First-principles data

crystal; symmetry; case; functional; remark; ionization potential [eV]
beta-SrCN₂ (11-20) surface; -; 3.9 Å thin film; PBEsol; -; 4.89
CdI2-type SiS2; P-3m1; sheet, 3 layers; HSE06+D3; -; 7.02
PbI₂; -; Sn substituting for Pb (SnPb) in a sheet, substituted fraction x = 1/12; PBEsol; -; 6.02
GaAlNP; Pmc21; (110) surface, 9.1 Å film; r2SCAN+D3(BJ)-ATM; -; 5.49
MgCd₂S₃ (010) surface; Cmc2₁, No. 36; 3.5 Å thin film; PBEsol; -; 5.99
La2AsSb; P4/mmm; (110) surface, 9.4 Å film; r2SCAN; -; 3.87
Mo3S2Se4; -; As substituting for S (site 2 of 2) in a sheet, 16.7% As; r2SCAN; doubtful; 5.49
HfSn₂Se₆; P-31m, No. 162; ultrathin sheet, layer count 1; PBEsol; -; 6.11
RbKSc₂As₂O (100) surface; I4mm, No. 107; 4.3 Å thin film; HSE12s; -; 2.50
CdInPSe (11-20) surface; R3m, No. 160; 4.2 Å thin film; r2SCAN+D4; -; 5.82
Zr₂Sn₃Se₁₀; C2/m, No. 12; ultrathin sheet, layer count 2; rVV10; -; 6.00
Ag2SnS2Te; Cmc21; (100) surface, 18.4 Å film; PBEsol; -; 5.11
Bi4Sb2S2Te7; -; sheet; r2SCAN+D3(BJ)-ATM; doubtful; 5.57
CsCdAs (100) surface; P4/nmm, No. 129; 13.8 Å thin film; HSE06; -; 3.10
NbSe2IBr; P-1; sheet, 2 layers; rVV10; -; 5.24
Cs2KI3; P-3m1; (11-20) surface, 10.5 Å film; PBEsol; -; 5.27
PbAl₂ZrO₆ (11-20) surface; P-3m1, No. 164; 6.9 Å thin film; r2SCAN; -; 4.65
KTlO (010) surface; C2/m, No. 12; 5.4 Å thin film; HSE06; -; 3.58
ScI₃; -; ultrathin sheet; PBEsol; -; 6.16
InAl₂P₂Sb (11-20) surface; P3m1, No. 156; 8.1 Å thin film; LDA; -; 5.14
Ga₅N₂As₂Sb (11-20) surface; R3m, No. 160; 5.6 Å thin film; TM; -; 4.96
In₂Ga₄Te₅Se; -; ultrathin sheet; HSE12; doubtful; 5.70
Ga₂Ti₂O₇ (010) surface; P2₁/c, No. 14; 9.8 Å thin film; HSE06; -; 8.33
2H-VSe₂; P6₃/mmc, No. 194; ultrathin sheet, layer count 1; HLE17; -; 7.28